First-principles data

[HSE06 on r²SCAN geometries] InGaZnO4 in a low-density amorphous state at 4.75 g/cm³, Ga atom (neighbours O at 1.85, 1.86, 2.02 and 2.09 Å; H at 1.72 Å; nearest metal Zn at 2.91 Å; 1.72 Å from the defect) at interstitial H (charge -1; as H on metal; nearest metals Ga at 1.7 Å, Zn at 1.7 Å, Zn at 3.4 Å, In at 3.6 Å and Zn at 3.6 Å) (remark: such values missed their lab check; a learned potential made the glass; usually not the lowest form at this charge): ⁷¹Ga QCC (C_Q) = -30.4 MHz, EFG asymmetry parameter η = 0.25